First-principles data

| Crystal | Symmetry | System | Theory | Remark | Result |
|---|---|---|---|---|---|
| alpha-quartz SiO2 | P3221 | B on Si's site next to P on Si's site, net spin 1 μB at charge -1 and 0 μB at charge -2, in a metastable form at charge -1 | HISS | one charge is never the lowest (negative U); the pair isn't bound at some charges | mass-weighted atomic displacement between the relaxed -1 and -2 charge states 7.96 amu^½ Å; maximum atomic displacement between charge states -1 and -2 1.35 Å |
| Br-covered Si(111) at 2.6 Br atoms/nm², starting from the clean (2×2) reconstruction with adatoms and rest atoms | - | 1.53 nm² supercell | HSE06//r²SCAN+rVV10 | r2SCAN+rVV10 missed its lab check on level shifts | vacuum-referenced VBM of the slab's upper half -5.22 eV; LUMO level of the upper half of the slab relative to vacuum -4.37 eV |
| [Bi(H$_{2}$PO$_{4}$)$_{2}$(H$_{2}$O)$_{4}$]⁺ dissolved in water | - | distorted pentagonal pyramidal, singlet, ligand bound by 2 phosphoryl O, protonated at phosphoryl O ×4; ligand, in any protonation state: phosphate | B3LYP-D4/C-PCM with no outer waters | - | O–H bond length for the most positively charged H 0.974 Å; E$_{ZPE}$ 463.9 kJ mol⁻¹; coordination number of bismuth 6 |
| CH$_{3}$C(CH$_{3}$)NC(CH$_{2}$)NCH(CH$_{2}$)CH$_{2}$* → CH$_{3}$C(CH$_{2}$)NC(CH$_{2}$)NCH(CH$_{2}$)CH$_{2}$* + H* on the Ni/Si-terminated NiSi(010) surface (lattice parameters b < a < c) | - | - | harmonic transition-state theory on rev-vdW-DF2 | this method missed its lab check on barriers | log10 k$_{f}$(200 °C) in s⁻¹ 8.9; log10 k$_{f}$(300 °C) in s⁻¹ 9.8; log10 k$_{f}$(400 °C) in s⁻¹ 10.4; log10(k$_{rev}$/s⁻¹) at 300 °C, per site at unit coverages 2.0 |
| amorphous In-Zn oxide (In:Zn = 5:1) | - | O atom (bonded to 4 In; 2.51 Å from the defect) at interstitial H (charge +1; as a hydroxyl; nearest metals In at 2.6 Å, In at 2.6 Å, In at 2.6 Å, In at 2.8 Å and Zn at 2.8 Å) | DFT-r2SCAN | such values missed their lab check; a learned potential made the glass; includes a lasting rearrangement of the glass; the sign means little, as η is near 1 | ¹⁷O QCC (C_Q) 1.39 MHz; quadrupolar asymmetry parameter η$_{Q}$ 0.96 |
| ferroelectric orthorhombic HfO$_{2}$ | - | nitrogen at the oxygen position ($\mathrm{N_{O}}$), 3-fold Hf-coordinated O site, mean distance 2.10 Å, total magnetic moment 1 μB for q = +2 and 0 μB for q = +1, metastable configuration for q = +1 | HISS + one-dimensional multiphonon theory with HSE06 coupling | such values missed their lab check badly, and real capture can be far faster | direct MPE hole capture cross section at room temperature (initial charge +1) 3.1e-21 cm² |
| amorphous InGaZnO4 (cooled at 270 K/ps) | - | O atom (bonded to 1 In and 3 Zn; 2.70 Å from the defect) at two interstitial H from a split H2 (charge 0; as one H on metal and a hydroxyl; the metals nearest to either H are Zn at 1.7 Å, In at 2.1 Å, Zn at 2.5 Å, Zn at 2.5 Å and In at 2.7 Å) | DFT-r2SCAN | such values missed their lab check; a learned potential made the glass | ¹⁷O QCC (C_Q) 2.92 MHz; quadrupolar asymmetry parameter η$_{Q}$ 0.60 |
| surface reaction SiH$_{2}$Cl$_{2}$* → SiH$_{2}$Cl* + Cl* on silicon-terminated NbSi$_{2}$(10$\bar{1}$2) precovered with 3.9 N(CH$_{3}$)$_{2}$/nm² | - | supercell area of 1.53 nm² | optB88-vdW//rev-vdW-DF2 | the same calculation in rev-vdW-DF2 missed its lab check on clean surfaces' barriers; the barrier may be far too high, as the path may not begin at the reactant's lowest pose; the layer rearranges into a higher form than its reference, and a lower one may exist; getting through the layer probably has a higher barrier; the saddle is mainly another motion than the bond's breaking; further bonds break past the saddle | TS energy vs. gas-phase reactant 0.20 eV |
| 4H-SiC | - | magnesium–silicon complex ($\mathrm{Mg_{Si}}$–$\mathrm{Si_{C}}$), 4H polytype, charge +3, Cs symmetry, local vibrational mode: the 3rd highest of 4, mostly of atoms other than the defect's Si, in a phonon gap | DFT-r2SCAN | its lab check passed, but had no case like this | harm. freq. 667 cm-1; ω$_{harm}$ (one ¹²C → ¹³C, 1.97 Å from defect Si) 656 cm-1 |
| gaseous Ru(allyl)2(CO) | - | name: bis(allyl)(carbonyl)ruthenium | G0W0@ωB97X-D3(BJ)//ωB97X-D3(BJ) | not checked against measurements | ionization energy of occupied level 7, counted from the highest, degenerate levels grouped 11.9 eV; ionization energy of occupied level 8, counted from the highest, degenerate levels grouped 13.3 eV; ionization energy of occupied level 9, counted from the highest, degenerate levels grouped 13.4 eV; ionization energy of occupied level 10, counted from the highest, degenerate levels grouped 13.7 eV; ionization energy of occupied level 11, counted from the highest, degenerate levels grouped 14.6 eV; ionization energy of occupied level 12, counted from the highest, degenerate levels grouped 14.7 eV |
| F-43m BAs with [Te_As] = 2.3×10²¹ cm⁻³ (6.25% of As sites) | - | periodic charge-neutral doping, pristine r2SCAN lattice constants, SOC not included | DFT-r2SCAN | not checked against measurements | band velocity renormalization v/v$_{undoped}$ at the Fermi surface (corrected for Brillouin-zone folding) 0.99; unfolded spectral weight at the Fermi level 98 %; tellurium admixture in the band at the Fermi energy 9.7 %; percentage contribution of the replaced atom to the undoped band at the Fermi level 3.4 % |
| second intermediate on the aqueous HF + H$_{3}$O⁺ pathway for breaking the Si-N bond of the SiF$_{3}$-N(CH$_{3}$)SiH$_{3}$ cluster representing SiCN | - | 3 further explicit waters, etchant at 1 mol/L, its parts already together, associative path; at this point: adduct | B3LYP-D4/C-PCM | - | silicon–nitrogen separation along the bond to the leaving group 1.932 Å |
| polar orthorhombic (space group No. 29) HfO$_{2}$ with Ca on 3.12% of cation sites, compensating V_O on 1.56% and uncompensated V_O on 3.12% of O sites | - | no applied stress, one SQS realization with cell contents Hf$_{31}$CaO$_{61}$ | DFT-HSE06 | not checked against measurements | computed band gap (counting any defect levels) 2.39 eV |
| non-crystalline In–Ga–Zn oxide with [In]:[Ga]:[Zn] = 1:1:2 | - | Ga atom (bonded to 4 O at 1.82 to 1.88 Å), pristine structure from quench run 8 | LAK on r²SCAN geometries | such values missed their lab check; a learned potential made the glass | C_Q(⁷¹Ga) -17.2 MHz |
| monoclinic ZrO$_{2}$ | P2$_{1}$/c | fluorine–scandium complex ($\mathrm{F_{O}}$–$\mathrm{Sc_{Zr}}$), charge +1, spin 1/2, on the O site with 3 Zr at a mean 2.09 Å, about C1 symmetry, nucleus: Zr with 7 O at 2.04 to 2.26 Å, 2.26 Å from the atom with the most spin | PBEsol on HSE06 geometries | - | ⁹¹Zr quadrupole coupling constant C$_{Q}$ -35.5 MHz; local spin population from Voronoi analysis -0.011 electrons |
| Si-O bond breaking by H2O in the water-solvated Si(OH)$_{2}$F-OSi(OH)$_{3}$ cluster model of SiO$_{2}$ | - | no extra explicit H2O, [etchant] = 1 M, associative mechanism | ωB97M-V/SMD//B3LYP-D4 | this method missed its lab check | Gibbs energy of activation at 25 °C taken as the largest increase from the reactants or any preceding minimum 127.2 kJ mol⁻¹; log10 of the reaction rate per bond in 1/s from the Eyring equation for pure water at 25 °C -9.5 |
| fluorinated alpha-Al$_{2}$O$_{3}$(0001) with 15.3 × 10¹⁴ bridging F atoms/cm² | - | C atom (in CH2; bonded to 2 H, and to F and Al of the surface) of reacted CH2 (turned into CH2F (with F from the slab, on Al)), surface coverage 0.73 nm⁻² | r²SCAN ΔSCF on r²SCAN+rVV10 geometries | its lab check passed, but had no case like this; other products may be lower | binding energy E$_{b}$ of the carbon 1s level with respect to the vacuum level of the surface without adsorbates (calibrated to one measured line) 291.79 eV |
| reaction Rh(hfac)(CO)2* + O* → Rh(CO)2* + CF3C(O)2CHC(CF3)O* on Rh(100) | - | hfac: hexafluoroacetylacetonate | r²SCAN+rVV10//rev-vdW-DF2 | this method puts whole depositions too far uphill | ΔE of reaction with adsorbates at infinite separation 0.89 eV |
| 1.3×10²¹ cm⁻³ Mg-doped SiC (polytype 4H, P63mc, Si-site dopant fraction 2.78%) | - | periodically repeated neutral dopants, k site coordinated by 4 C, r2SCAN lattice constants of the pristine host, site symmetry 3m, no SOC | LAK on r²SCAN geometries | not checked against measurements; another form is close in energy, and other methods may prefer it; the valence band edge is ill-defined | computed minority-spin in-gap impurity band centroid above the valence band edge 0.54 eV; computed minimum energy E$_{min}$ of the impurity-derived minority-spin gap states (vs. VBM) 0.27 eV; computed energy above E$_{v}$ of the top of the minority-spin impurity band in the band gap 0.77 eV; electron filling of the in-gap impurity band (minority spin) 2 %; weight of the minority-spin in-gap impurity states on the Mg site 5 %; contribution of the atoms neighboring Mg to the minority-spin in-gap impurity band 47 % |
| pristine (111) facet of Al | - | ordered monolayer of the phosphonic acid C2H7O3P (R-PO(OH)2 → RPO3H* + ½ H2, R = ethyl), surface density 4.15 molecules per nm², 2 in each cell | rev-vdW-DF2 | - | avg. no. of bonds to substrate 2 per molecule; average O–Al bond length (molecule–surface) 1.94 Å |
| Si (Fd-3m) with Zn on 3.12% of the Si sites (1.5×10²¹ cm⁻³) | - | periodic array of neutral dopants, at the undoped r2SCAN lattice, no spin-orbit coupling | TASK on r²SCAN geometries | the same calculation in HSE06 missed its lab check | optical effective mass m*$_{opt}$ (undoped host, rigid bands, same hole concentration) 0.402 m_e; unscreened plasma energy E$_{p}$ for an equal density of holes in the frozen band structure of the undoped crystal 3.26 eV |
| β-Ga$_{2}$O$_{3}$ | - | hafnium–lithium complex ($\mathrm{Hf_{Ga}}$–$\mathrm{Li_{Ga}}$), charge 0, spin 1/2, on the Ga site with 6 O at a mean 2.00 Å and the Ga site with 6 O at a mean 2.00 Å, about C1 symmetry, nucleus: Hf with 6 O at 1.93 to 2.23 Å, part of the defect, 4.73 Å from the atom with the most spin | r²SCAN on HSE06 geometries | the isotropic part lacks core polarization | ¹⁷⁷Hf isotropic hyperfine parameter a$_{iso}$ -0.20 MHz; dipolar ¹⁷⁷Hf hyperfine coupling constant T (A∥ = a$_{iso}$ + 2T) 0.04 MHz |
| the gas-phase ligand exchange WBr5 + SiH3N(CH3)2 → W(N(CH3)2)Br4 + SiH3Br | - | - | ωB97M-V//ωB97X-D3(BJ) | not checked against measurements; strong spin-orbit coupling is left out | molar reaction enthalpy Δ$_{r}$H at T = 298 K -76.0 kJ mol⁻¹; ΔG of reaction at 100 °C and 1 bar -73.1 kJ mol⁻¹; ΔG of reaction at 200 °C and 1 bar -72.0 kJ mol⁻¹; ΔG of reaction at 300 °C and 1 bar -71.0 kJ mol⁻¹; ΔG of reaction at 400 °C and 1 bar -69.9 kJ mol⁻¹ |
| Bi/K co-doped perovskite SrHfO$_{3}$ (1 Bi_Sr + 1 K_Sr per 8 f.u.) | - | most stable configuration found, stress-free, Pm symmetry, pseudocubic setting (a ≤ b ≤ c) | r²SCAN+rVV10 | not checked against measurements; includes local shifts around the defects | mean polar displacement Δ_Hf along a 0.000 Å; average polar shift of Hf in the b direction 0.000 Å; average Hf polar off-centering along c 0.025 Å |